First-principles data

Q: What does r2SCAN give for PtRbTeO6 (P312)?
A: The spin-wave stiffness coefficient is 21 meV Å² and the micromagnetic exchange constant is 0.06 pJ/m.

Q: What does r2SCAN+SOC give for CrRh3 (P63/mmc)?
A: The magnetic anisotropy energy density is 0.32 MJ/m³ and the magnetic anisotropy energy (MAE) is 0.11 meV per magnetic atom.

Task: estimate the r2SCAN+U result for EuCoF6 (P-1).
Answer: distance between the nearest cobalt and fluorine atoms 1.88 angstrom and distance between the nearest europium and fluorine atoms 2.22 angstrom

Task: estimate the r2SCAN result for ordered Sr3Ga0.5Al0.5 (I4/mmm).
Answer: density of states at the Fermi level 0.38 per eV per atom and bare Sommerfeld coefficient 3.60 mJ/(mol K²)

Task: estimate the HSE06+SOC result for positive charge carriers (holes) in GaC4N2H4Cl3 (C2/c).
Answer: thermoelectric power (TEP) at 300 K with doping of 1e+18 per cubic centimetre 747 μV/K, thermoelectric power (TEP) at 300 K with doping of 1e+19 per cubic centimetre 549 μV/K, thermoelectric power (TEP) at 300 K with doping of 1e+20 per cubic centimetre 351 μV/K and thermoelectric power (TEP) at 300 K with doping of 1e+21 per cubic centimetre 155 μV/K

Task: estimate the r2SCAN+SOC result for CuYBaTe2S (Cmcm) (remark: The undoped crystal's own electrons and holes change the coefficient by 10 μV/K or more up to 10¹⁹ per cm³ at 900 K, and the second set's often at heavier doping and lower temperature too. Those values hang on the gap, and on giving electrons and holes the same relaxation time. r2SCAN usually makes a gap too narrow. HSE06 gives these bands a gap of 1.06 eV).
Answer: undoped Seebeck coefficient α at 300 K (scattering rate ∝ DOS) -262 μV/K

Task: estimate the r2SCAN result for Ga2Pt2YLa (P-3m1).
Answer: electric field gradient (EFG) Vzz at platinum nuclei 39.5 ×10²¹ V/m² and Pt quadrupolar asymmetry parameter ηQ 0.00

Task: estimate the HSE06+SOC result for 2H-MoSeS (P63mc).
Answer: electrical conductivity per relaxation time σ/τ of the undoped material at 600 K 1.9e-05 ×10¹⁸ per Ω m s

Task: estimate the r2SCAN result for SrAu3Sc4O12 (Im-3).
Answer: electric field gradient (EFG) Vzz at gold nuclei -7.28 ×10²¹ V/m², Au quadrupolar asymmetry parameter ηQ 0.96, abs(CQ) for Au 96.3 MHz and highest zero-field quadrupole resonance frequency of the Au nuclei 55.0 MHz

Q: What does r2SCAN with HSE06 band edges give for cobalt incorporated on the magnesium sublattice (CoMg) in Mg2CaN2 (P-3m1) (in the growth limit that most favours this defect)?
A: The E_form at the VBM (q = +3) is -0.38 eV and the E_form at the VBM (q = +1) is 0.15 eV.

Q: What does r2SCAN give for Sc4Rh2Au (R-3m)?
A: The electric field gradient (EFG) Vzz at gold nuclei is -1.40 ×10²¹ V/m², the Au quadrupolar asymmetry parameter ηQ is 0.00, the abs(CQ) for Au is 18.5 MHz and the highest zero-field quadrupole resonance frequency of the Au nuclei is 9.25 MHz.

Q: What does r2SCAN+SOC give for SrFeNiP2 (I-4m2)?
A: The orbital moment of Fe for c-axis magnetisation is 0.018 μ_B and the μ_orb of Fe (spins ∥ [1 −1 0]) is 0.040 μ_B.

Task: estimate the r2SCAN with HSE06 band edges result for tungsten incorporated on the tantalum sublattice (WTa) in TaYBa2O6 (Fm-3m) (in the growth limit that most favours this defect) (remark: further charges may be stable; The perfect crystal gains by a distortion that a defect or a carrier set off in another calculation, so it is probably unstable at 0 K, and these numbers are for the undistorted form).
Answer: formation energy for EF in the middle of the band gap -1.17 eV

Q: What does r2SCAN+rVV10 give for the 197Au Mössbauer spectrum of Cs5AuP2 (P63/mmc)?
A: The QS(Au) is -6.74 mm/s, the electric field gradient (EFG) Vzz at gold nuclei is -63.5 ×10²¹ V/m² and the Au quadrupolar asymmetry parameter ηQ is 0.00.

Q: What does r2SCAN+SOC give for positive charge carriers (holes) in La2Li2Si3 (Cmcm) (remark: The undoped crystal's own electrons and holes change the coefficient by 10 μV/K or more up to 10²⁰ per cm³ at 300 K, up to 10²¹ at 600 K and up to 10²¹ at 900 K, and the second set's often at heavier doping and lower temperature too. Those values, of which some even have their sign reversed, hang on the overlap, and on giving electrons and holes the same relaxation time. r2SCAN can close a real gap)?
A: The thermoelectric power (TEP) at 300 K with doping of 1e+18 per cubic centimetre is -14 μV/K, the thermoelectric power (TEP) at 300 K with doping of 1e+19 per cubic centimetre is -13 μV/K and the thermoelectric power (TEP) at 300 K with doping of 1e+20 per cubic centimetre is -4 μV/K.

Task: estimate the r2SCAN result for ZnIrNi2 (Cm).
Answer: electric field gradient (EFG) Vzz at iridium nuclei -4.23 ×10²¹ V/m², Ir quadrupolar asymmetry parameter ηQ 0.28, abs(CQ) for Ir 83.5 MHz and highest zero-field quadrupole resonance frequency of the Ir nuclei 42.3 MHz

Task: estimate the r2SCAN with HSE06 band edges result for a barium antisite on the magnesium site (BaMg) in 1:2 ordered perovskite Nb2MgBa3O9 (in the growth limit that most favours this defect).
Answer: E_form at the VBM (q = 0) 2.98 eV

Q: What does r2SCAN give for ordered LaGe0.25Si0.75 (Cm)?
A: The convex hull distance ΔE_hull is 9 meV per atom, the density of states at the Fermi level is 0.64 per eV per atom and the bare Sommerfeld coefficient is 3.00 mJ/(mol K²).

Task: estimate the r2SCAN with HSE06 band edges result for a nitrogen interstitial defect (N(i)) in zircon-type HfSiO4.
Answer: (+5/+4) level relative to the valence band maximum 0.25 eV and (+4/+3) level relative to the valence band maximum 0.38 eV

Task: estimate the r2SCAN+SOC result for MnPtTiO6 (P-31c).
Answer: orbital moment of Mn for c-axis magnetisation 0.003 μ_B and μ_orb of Mn (spins ∥ [1 −1 0]) 0.011 μ_B

Task: estimate the r2SCAN result for LuRa2PoO6 (Fm-3m).
Answer: electric field gradient (EFG) Vzz at polonium nuclei 0.01 ×10²¹ V/m²

Task: estimate the HSE06+SOC result for As8Te9 (R-3m).
Answer: intrinsic c-axis conductivity normalised by the relaxation time τ at 300 K 1.5 ×10¹⁸ per Ω m s and intrinsic c-axis conductivity normalised by the relaxation time τ at 600 K 1.8 ×10¹⁸ per Ω m s

Task: estimate the r2SCAN+SOC result for FeAlB2O6 (R-3).
Answer: Fe orbital magnetic moment (spin quantization axis along [0 1 0.01]) 0.016 μ_B and Fe orbital magnetic moment (spin quantization axis along [1 0.49 0.13]) 0.015 μ_B

Task: estimate the revTPSS result for rock-salt YSb.
Answer: formation energy per atom -1.3 eV/atom
In experiments on YSb (Fm-3m), the formation enthalpy is -1.15 eV/atom (NaCl type).